Calculated properties

TiSn2S6 (space group P-3m1), (0001)-plane biaxial strain: +2.4% | PBE+D3(BJ) | strain energy Es 10.95 meV/atom | average in-plane normal stress (+ tensile, − compressive) 3.415 GPa
BP (space group P6_3/mmc), under uniaxial strain of -1% in the [1-100] direction | LDA | strain energy Es 1.985 meV/atom | uniaxial normal stress (compression negative) -3.986 GPa
tetragonal ZrO2, +3% strain along the [110] axis, no transverse cell relaxation | MACE-MPA-0 (machine-learned potential) | strain energy Es 13.35 meV/atom | uniaxial normal stress (compression negative) 11.89 GPa
ordered W0.5Mo0.5O3, nanosheet, under an in-plane biaxial strain of -1.5% | RPBE | strain energy Es 4.305 meV/atom | mean in-plane stress (σxx + σyy)/2 (negative in compression) -2.660 N/m
ordered CuTa0.5Nb0.5S3 (space group Pmc2_1), under uniaxial strain of +1.6% in the [010] direction | PET-OMAD-S (machine-learned potential) | strain energy Es 0.684 meV/atom | uniaxial normal stress (compression negative) 0.696 GPa
TaWMo2Se8 (space group Pmm2), +3.38% shear, axes [100] and [001] | LDA | strain energy Es 5.191 meV/atom | shearing stress 2.467 GPa
Si5C3 (space group Pm), under uniaxial strain of +1% in the [100] direction | PET-MAD-S 1.6 (machine-learned potential) | strain energy Es 1.044 meV/atom | uniaxial normal stress (compression negative) 2.804 GPa
marcasite-type RuAs2, (001) plane strained biaxially by +3%, remaining dimensions unchanged | SevenNet-l3i5+D3(BJ) (machine-learned potential) | strain energy Es 39.91 meV/atom | average in-plane normal stress (+ tensile, − compressive) 11.79 GPa